CrRhPtPd (P4mm), +3% biaxial strain in the (100) plane, other dimensions held by DFT (r2SCAN) -> density of states within about 0.4 eV of the Fermi level 0.870 states/eV per atom, largest spin moment on one atom 2.978 μB, energy relative to the unstrained cell 36.32 meV/atom, mean in-plane stress, positive in tension 12.55 GPa
Ge6NbTe8 (R-3) by MVS -> density of states within about 0.4 eV of the Fermi level 0.471 states/eV per atom
tetragonal Sc4CoRu3C8 (I-42m), at a pressure of 6 GPa by hybrid DFT (HSE06) -> density of states within about 0.4 eV of the Fermi level 0.321 states/eV per atom
trigonal Zr4S2Se5Te (P3m1) by DFT (r2SCAN) -> density of states within about 0.4 eV of the Fermi level 0.211 states/eV per atom
monoclinic HfNbCrN3 (C2/m) by hybrid DFT (HSE06) (remark: not the ground state) -> density of states within about 0.4 eV of the Fermi level 0.231 states/eV per atom, spin polarisation near the Fermi level 12.75 %, largest spin moment on one atom 3.095 μB
tetragonal UPdSb2 (P4/nmm) by DFT (r2SCAN) -> density of states within about 0.4 eV of the Fermi level 1.150 states/eV per atom, largest spin moment on one atom 2.315 μB
hexagonal Sc3C2Ge (P63/mmc), -2.25% biaxial strain parallel to (11-20) by DFT (PBEsol) -> density of states within about 0.4 eV of the Fermi level 0.599 states/eV per atom, energy relative to the unstrained cell 7.204 meV/atom, mean in-plane stress, positive in tension -3.839 GPa
TaW3SSe7 (P3m1), -1% uniaxial strain along [11-20] by HSE06+D3(BJ) -> density of states within about 0.4 eV of the Fermi level 0.144 states/eV per atom
orthorhombic Fe7Co2Al3 (Immm), Immm-type order, 67% pairs of dissimilar atoms by v2-sregTM -> density of states within about 0.4 eV of the Fermi level 0.838 states/eV per atom, spin polarisation near the Fermi level -48.35 %, largest spin moment on one atom 2.413 μB
hexagonal MnB2 (manganese diboride) (P6/mmm), +2.4% strain along the [0001] axis, no transverse cell relaxation by hybrid DFT (HSE06) -> density of states within about 0.4 eV of the Fermi level 0.065 states/eV per atom, largest spin moment on one atom 3.354 μB [experiment: unstrained MnB2 (P6/mmm): ordered moment 2.6 μB (for Mn, 77 K)]
tetragonal Cu12Zn3Sn (P4/mmm), at a pressure of 8 GPa by DFT (PBEsol) -> density of states within about 0.4 eV of the Fermi level 0.275 states/eV per atom
cubic TaFe (Pm-3m), ferromagnetic alignment by mTASK -> density of states within about 0.4 eV of the Fermi level 0.622 states/eV per atom, spin polarisation near the Fermi level 25.70 %, largest spin moment on one atom 2.307 μB